DFT results

HSE03 run on YLaCl6 (#174), +3% equibiaxial strain in (0001) finished: theoretical smallest direct gap = 5.091 eV